Computed values

formula, system, method, remark, result
Se-site-doped 2H-MoSe2 (P63/mmc) with an atomic ratio Cl/(Se + Cl) of 2.08% (6.7×10²⁰ cm⁻³), "bulk van der Waals crystal, ordered neutral dopants, lattice fixed at undoped-host r2SCAN+rVV10 values, 3m site, without spin-orbit coupling", HSE06 on r2SCAN+rVV10 geometries, "not checked against measurements; another form is close in energy, and other methods may prefer it", "energy of the conduction-band valley at fractional position 0.25 along the K→H line relative to the conduction-band minimum, undoped host 0.170 eV; valence-band maximum minus the K valence-valley energy, undoped host 0.272 eV; change in the K-point valence valley depth below the VBM due to doping -0.011 eV"
2H-WS2 (P63/mmc) with Te on 6.25% of the S sites (2.3×10²¹ cm⁻³), "bulk layered crystal, periodic array of neutral dopants, at the undoped r2SCAN+rVV10 lattice, no spin-orbit coupling", r2SCAN on r2SCAN+rVV10 geometries, not checked against measurements, "energy of the conduction-band valley at fractional position 0.25 along the K→H line relative to the conduction-band minimum, undoped host 0.168 eV; Δ(E_valley − E_CBM) on doping for the conduction valley at fraction 0.25 from K toward H 0.157 eV"